Calculated properties

Calculations on the ZnSnAs2(100) [I-42d]/CuI(100) [F-43m] heterointerface, fit 2 with r2SCAN+rVV10 with HSE06 band edges (remark: not checked against measurements) yield a VBO (ZnSnAs2 − CuI) of 0.06 eV. With r2SCAN+rVV10 with HSE06 band edges, we obtain for the BaTiO3(100) [P4mm]/BN(100) [F-43m] heterointerface a VBO (BaTiO3 − BN) of -1.35 eV and a CBO (BaTiO3 − BN) of -3.86 eV. With r2SCAN+rVV10 with HSE06 band edges, we obtain for the MgPSe3(0001) [R-3]/GeO2(10-10) [P3121] heterointerface a VBO (MgPSe3 − GeO2) of 3.03 eV and a CBO (MgPSe3 − GeO2) of 0.60 eV. Calculations on the BaTiO3(100) [Amm2]/SrO2(001) [I4/mmm] heterointerface with r2SCAN+rVV10 with HSE06 band edges yield a VBO (BaTiO3 − SrO2) of -1.17 eV and a CBO (BaTiO3 − SrO2) of -2.36 eV. With r2SCAN+rVV10 with HSE06 band edges, we obtain for the SrMg2Bi2(0001) [P-3m1]/GaSb(110) [F-43m] heterointerface (remark: this method missed its lab check) a VBO (SrMg2Bi2 − GaSb) of 0.20 eV. With r2SCAN+rVV10 with HSE06 band edges, we obtain for P63/m Sr3GaN3(0001) on P63mc ZnS(0001)A [4H polytype] a VBO (Sr3GaN3 − ZnS) of -0.30 eV and a CBO (Sr3GaN3 − ZnS) of -2.33 eV. With r2SCAN+rVV10 with HSE06 band edges, we obtain for the CuAlSe2(101) [I-42d]/ZnSnP2(101) [I-42d] heterointerface, fit 2 (remark: this method missed its lab check) a VBO (CuAlSe2 − ZnSnP2) of -0.56 eV and a CBO (CuAlSe2 − ZnSnP2) of 0.04 eV. Calculations on the InGaAs2(001) [P-4m2] [zincblende (100)]/ZnGeAs2(100) [I-42d] heterointerface, fit 3 with r2SCAN+rVV10 with HSE06 band edges (remark: not checked against measurements) yield a VBO (InGaAs2 − ZnGeAs2) of -0.03 eV and a CBO (InGaAs2 − ZnGeAs2) of -0.49 eV. Calculations on the Ga2AsP(001) [P-4m2] [zincblende (100)]/CuCl(100) [F-43m] heterointerface, fit 2 with r2SCAN+rVV10 with HSE06 band edges (remark: not checked against measurements) yield a VBO (Ga2AsP − CuCl) of 0.11 eV. Calculations on the CuCl(100) [F-43m]/ZnGeP2(100) [I-42d] heterointerface, fit 2 with r2SCAN+rVV10 with HSE06 band edges (remark: this method missed its lab check) yield a VBO (CuCl − ZnGeP2) of -0.39 eV and a CBO (CuCl − ZnGeP2) of 0.11 eV. Calculations on Pbca ZnAs(010) on R-3 ZnSnF6(01-12) with r2SCAN+rVV10 with HSE06 band edges yield a VBO (ZnAs − ZnSnF6) of 6.29 eV and a CBO (ZnAs − ZnSnF6) of 0.88 eV. Calculations on the K3AuO(100) [Pm-3m]/CaWO4(001) [I41/a] heterointerface with r2SCAN+rVV10 with HSE06 band edges yield a VBO (K3AuO − CaWO4) of 2.55 eV and a CBO (K3AuO − CaWO4) of -1.62 eV. Calculations on Pnnm FeSe2(101) on F-43m GaAs(110) with r2SCAN+rVV10 with HSE06 band edges yield a VBO (FeSe2 − GaAs) of -0.23 eV and a CBO (FeSe2 − GaAs) of 0.01 eV. Calculations on the CdSnAs2(110) [I-42d]/Sb2TeSe2(0001) [R3m] heterointerface with r2SCAN+rVV10 with HSE06 band edges (remark: this method missed its lab check) yield a VBO (CdSnAs2 − Sb2TeSe2) of 0.02 eV and a CBO (CdSnAs2 − Sb2TeSe2) of -0.13 eV. Calculations on the ZnAs(010) [Pbca]/Sr3V2O8(01-12) [R-3m] heterointerface with r2SCAN+rVV10 with HSE06 band edges yield a VBO (ZnAs − Sr3V2O8) of 3.43 eV and a CBO (ZnAs − Sr3V2O8) of -0.90 eV. Calculations on the ZnGeAs2(100) [I-42d]/ZnSnAs2(100) [I-42d] heterointerface, fit 3 with r2SCAN+rVV10 with HSE06 band edges (remark: not checked against measurements) yield a VBO (ZnGeAs2 − ZnSnAs2) of -0.01 eV and a CBO (ZnGeAs2 − ZnSnAs2) of 0.36 eV. With r2SCAN+rVV10 with HSE06 band edges, we obtain for R-3m Cs2O(0001) on P63/mmc K3Bi(0001) (remark: this method missed its lab check) a VBO (Cs2O − K3Bi) of -0.51 eV. Calculations on the AlAs(111)A [F-43m]/PbBr2(001) [Pnma] heterointerface with r2SCAN+rVV10 with HSE06 band edges yield a VBO (AlAs − PbBr2) of 2.19 eV and a CBO (AlAs − PbBr2) of 0.77 eV. With r2SCAN+rVV10 with HSE06 band edges, we obtain for P63mc GaN(0001)A on F-43m BP(111)B a VBO (GaN − BP) of -1.61 eV and a CBO (GaN − BP) of -0.36 eV. Calculations on the MgGeP2(001) [I-42d]/AlInP2(001) [P-4m2] [zincblende (100)] heterointerface, fit 2 with r2SCAN+rVV10 (remark: not checked against measurements) yield a VBO (MgGeP2 − AlInP2) of 0.01 eV and a CBO (MgGeP2 − AlInP2) of -0.11 eV. Calculations on the TeO3(10-11) [R-3c]/NiWO4(010) [P2/c] heterointerface with r2SCAN+rVV10 with HSE06 band edges yield a VBO (TeO3 − NiWO4) of -1.32 eV and a CBO (TeO3 − NiWO4) of -2.01 eV. Calculations on F-43m SiC(111)B on R-3 CaSnO3(01-12) with r2SCAN+rVV10 with HSE06 band edges yield a VBO (SiC − CaSnO3) of 2.60 eV and a CBO (SiC − CaSnO3) of 0.03 eV. Calculations on the BiOI(001) [P4/nmm]/PtO2(110) [Pnnm] heterointerface with r2SCAN+rVV10 with HSE06 band edges (remark: this method missed its lab check) yield a VBO (BiOI − PtO2) of -0.39 eV and a CBO (BiOI − PtO2) of -0.56 eV. With HSE06, we obtain for F-43m InAs(100) on I-42d ZnSnAs2(100), fit 3 (remark: not checked against measurements) a VBO (InAs − ZnSnAs2) of -0.09 eV and a CBO (InAs − ZnSnAs2) of -0.46 eV. With r2SCAN+rVV10 with HSE06 band edges, we obtain for P4/nmm BiOF(001) on I4mm Pb2ZrTiO6(110) [perovskite (100)] a VBO (BiOF − Pb2ZrTiO6) of -1.94 eV and a CBO (BiOF − Pb2ZrTiO6) of -0.97 eV. Calculations on F-43m GaSb(100) on P-4m2 InGaSb2(001) [zincblende (100)], fit 4 with r2SCAN+rVV10 with HSE06 band edges (remark: not checked against measurements) yield a VBO (GaSb − InGaSb2) of -0.06 eV. Calculations on the Li3N(10-10) [P6/mmm]/ZnAs(100) [Pbca] heterointerface with r2SCAN+rVV10 with HSE06 band edges yield a VBO (Li3N − ZnAs) of 0.34 eV and a CBO (Li3N − ZnAs) of 1.43 eV. With r2SCAN+rVV10 with HSE06 band edges, we obtain for the Ba3V2O8(01-12) [R-3m]/Bi2OS2(001) [P4/nmm] heterointerface a VBO (Ba3V2O8 − Bi2OS2) of -2.38 eV and a CBO (Ba3V2O8 − Bi2OS2) of 2.30 eV. Calculations on the ZnAs(100) [Pbca]/Lu2O3(100) [Ia-3] heterointerface with r2SCAN+rVV10 with HSE06 band edges yield a VBO (ZnAs − Lu2O3) of 3.62 eV and a CBO (ZnAs − Lu2O3) of -1.18 eV. With r2SCAN+rVV10 with HSE06 band edges, we obtain for R-3m GeSb2Te4(0001) on Cmcm SnSe(010) (remark: this method missed its lab check) a VBO (GeSb2Te4 − SnSe) of -0.03 eV and a CBO (GeSb2Te4 − SnSe) of -0.39 eV. With r2SCAN+rVV10 with HSE06 band edges, we obtain for I-42d MgGeP2(101) on I-42d AgGaSe2(101), fit 3 (remark: this method missed its lab check) a VBO (MgGeP2 − AgGaSe2) of -0.14 eV. With r2SCAN+rVV10 with HSE06 band edges, we obtain for F-43m AlP(110) on R-3m Bi2Te3(0001) a VBO (AlP − Bi2Te3) of -0.38 eV and a CBO (AlP − Bi2Te3) of 1.80 eV.